Simulation summary

compound & system & method & remark & lowest-energy charge state over the entire Si0.75Ge0.25 bandgap [e] \\
\hline
Si dangling bond (backed by two Si and one Ge) with P in place of the Si near the interface of HfO2/SiO2 on Si0.75Ge0.25(001) strained to Si & interface 1 (upper (001) face of Si0.75Ge0.25 under SiO2), 0.5 Å into Si0.75Ge0.25 & r2SCAN & one site in one model; shallow levels aren't counted & 0.00 \\
O vacancy near the SiO2/strained-Si0.75Ge0.25(110) interface, strain set by Si & 4.7 Å deep in the a-SiO2 layer measured from interface 2, bonded to 2 Si & TASK & one site in one model; shallow levels aren't counted & 0.00 \\